First-principles data

| compound | space group | functional | result |
|---|---|---|---|
| Cr4CuGaO8 | F-43m | r2SCAN+U | D_calc 5.42 g/cm³; formation energy ΔEcp relative to the most competing phases 19 meV per atom |
| PbPdPt7Ru | I4/mmm | r2SCAN | D_calc 18.74 g/cm³; formation energy ΔEcp relative to the most competing phases 26 meV per atom; E_coh 5.36 eV per atom; N(EF) 0.89 per eV per atom |